Simulation summary

Q: What does r2SCAN with HSE06 band edges give for Rh2Si on Si(001), with segregated Ga (remark: this method failed its lab check)?
A: The electron barrier is 0.65 eV and the hole barrier is 0.47 eV.

Q: What does r2SCAN+rVV10 with HSE06 band edges give for I4/mcm Mo5Si3(110) on P63/mmc GaSe(0001) (remark: this method failed a lab check: a barrier's change between two metals on one substrate)?
A: The electron barrier is 0.51 eV and the hole barrier is 1.28 eV.

Q: What does r2SCAN+rVV10 with HSE06 band edges give for a Co2MnSi(110) contact to cubic GaN(110) (remark: this method failed a lab check: a barrier's change between two metals on one substrate)?
A: The electron barrier is 1.06 eV and the hole barrier is 1.94 eV.

Task: estimate the r2SCAN+rVV10 with HSE06 band edges result for a TiSi2(111) [Fddd] contact to Ca3SnO(100) (remark: this method failed a lab check: a barrier's change between two metals on one substrate).
Answer: electron barrier 0.72 eV and hole barrier -0.48 eV

Q: What does r2SCAN with HSE06 band edges give for Ni3Si on Si(001), with segregated La (remark: this method failed its lab check)?
A: The electron barrier is 0.45 eV and the hole barrier is 0.66 eV.

Q: What does r2SCAN+rVV10 with HSE06 band edges give for a PaAs2(101) contact to Lu2SiO5(11-1) (remark: this method failed a lab check: a barrier's change between two metals on one substrate)?
A: The electron barrier is 2.83 eV and the hole barrier is 3.69 eV.

Q: What does r2SCAN with HSE06 band edges give for ScIr in contact with 3C-SiC(100) (remark: this method failed its lab check)?
A: The electron barrier is 0.72 eV and the hole barrier is 1.51 eV.

Task: estimate the r2SCAN with HSE06 band edges result for MoNi4 in contact with InGaAs2(110) (remark: this method failed its lab check).
Answer: electron barrier -0.08 eV and hole barrier 0.60 eV

Task: estimate the r2SCAN+rVV10 with HSE06 band edges result for the ML h-BN/Ca2N interface.
Answer: electron barrier 1.937 eV and hole barrier 3.684 eV

Task: estimate the r2SCAN+rVV10 with HSE06 band edges result for a HfSiS(001) contact to ZnGeO3(0001) (remark: this method failed a lab check: a barrier's change between two metals on one substrate).
Answer: electron barrier 2.23 eV and hole barrier 2.23 eV

Task: estimate the r2SCAN+rVV10 with HSE06 band edges result for a ScSi(010) contact to CdTe(110) (remark: this method failed a lab check: a barrier's change between two metals on one substrate).
Answer: electron barrier 0.61 eV and hole barrier 0.68 eV

Q: What does r2SCAN with HSE06 band edges give for Sc2Pt in contact with AlGaAs2(001) (remark: this method failed its lab check)?
A: The electron barrier is 0.62 eV and the hole barrier is 1.12 eV.

Q: What does r2SCAN with hybrid band edges give for amorphous Ti0.7Hf0.3O1.45N0.36 on InGaSb2 (remark: a learned potential made the glass; this method failed its lab check)?
A: The electron barrier is 1.281 eV and the hole barrier is 2.321 eV.

Task: estimate the r2SCAN+rVV10 with HSE06 band edges result for a Hf(10-10) contact to ZnWO4(010) (remark: this method failed a lab check: a barrier's change between two metals on one substrate).
Answer: electron barrier 0.21 eV and hole barrier 4.14 eV

Task: estimate the r2SCAN+rVV10 with HSE06 band edges result for a NbRu(101) contact to Sb2S3(100) (remark: this method failed a lab check: a barrier's change between two metals on one substrate).
Answer: electron barrier 0.55 eV and hole barrier 1.23 eV

Q: What does r2SCAN give for Ru in place of Ni at the interface of NiSi(100) on Si(111) (1.3×10¹⁴ per cm²) (remark: an idealized interface; this method failed its lab check)?
A: The electron barrier is 0.38 eV and the hole barrier is 0.39 eV.

Task: estimate the r2SCAN+rVV10 with HSE06 band edges result for P6/mmm MgB2(10-10) on F-43m BAs(110) (remark: this method failed a lab check: a barrier's change between two metals on one substrate).
Answer: electron barrier 1.35 eV and hole barrier 0.40 eV

Task: estimate the r2SCAN+rVV10 with HSE06 band edges result for monolayer WS2 on Sn(100) (remark: this method failed a lab check: a barrier's change between two contacts, against spectra).
Answer: electron barrier 0.624 eV and hole barrier 1.443 eV

Q: What does r2SCAN+rVV10 with HSE06 band edges give for monolayer α-In2Se3 (tetrahedral In down) on W(111) (remark: the sheet didn't stay whole; this method failed a lab check: a barrier's change between two contacts, against spectra)?
A: The electron barrier is 0.42 eV and the hole barrier is 1.118 eV.

In experiments on Sc on Si, the Schottky barrier for electrons is 0.3 eV (lightly doped n-type, diode saturation current). In experiments on Sc on Si (amorphous, a-Si:H), the Schottky barrier for holes is 0.97 eV (film, hydrogenated amorphous Si, p-type, no intentional insulating layer, dark I-V).
Task: estimate the r2SCAN with HSE06 band edges result for Sc in contact with Si(100).
Answer: electron barrier 0.18 eV and hole barrier 0.94 eV

Task: estimate the r2SCAN with HSE06 band edges result for YZn12 in contact with SiGe(110) (remark: this method failed its lab check).
Answer: electron barrier 0.67 eV and hole barrier 0.36 eV

Q: What does r2SCAN+rVV10 with HSE06 band edges give for a TiRu(100) contact to InSb(100) (remark: this method failed a lab check: a barrier's change between two metals on one substrate)?
A: The electron barrier is -0.01 eV and the hole barrier is 0.09 eV.

Q: What does r2SCAN+rVV10 with HSE06 band edges give for monolayer SnS on Ca2N (remark: the sheet didn't stay whole; this method failed a lab check: a barrier's change between two contacts, against spectra)?
A: The electron barrier is 0.899 eV and the hole barrier is 1.239 eV.

Q: What does r2SCAN+rVV10 with HSE06 band edges give for monolayer MoSe2 on NbC(100) (remark: this method failed a lab check: a barrier's change between two contacts, against spectra)?
A: The electron barrier is 0.307 eV and the hole barrier is 1.498 eV.